In the lab, CdC2N2S2 (phase not stated) shows a formation enthalpy of 12.43 kcal/mol, or 0.077 eV/atom (298 K).
Q: What does DFT (PBEsol) give for CdC2N2S2 (space group C2/c)?
A: The formation energy from the elements is 0.14 eV per atom.

Q: What does DFT (PBEsol) give for Ba3As2Sb (space group P-62m)?
A: The formation energy from the elements is -1.01 eV per atom.

Task: estimate the PET-OMat-S (machine-learned potential) result for CaPdAs2 (space group Cmcm).
Answer: formation energy from the elements -0.73 eV per atom

Task: estimate the LAK result for Nb2TaVGe4Sb4 (space group I4mm) (remark: doubtful: it includes the strain energy of another functional's geometry).
Answer: formation energy from the elements -0.16 eV per atom

Task: estimate the hybrid DFT (HSE06) result for Ti3IrRh2 (space group P4/mmm) (remark: doubtful: it includes the strain energy of another functional's geometry).
Answer: formation energy from the elements -0.95 eV per atom

Task: estimate the SCAN result for Mg5STe4 (space group Imm2) (remark: doubtful: it includes the strain energy of another functional's geometry).
Answer: formation energy from the elements -1.10 eV per atom

Q: What does MACE-MPA-0 (machine-learned potential) give for MgB2S4 (space group I4/m)?
A: The formation energy from the elements is -0.63 eV per atom.

Task: estimate the DFT (PBEsol) result for Al3P2Sb (space group Imm2).
Answer: formation energy from the elements -0.39 eV per atom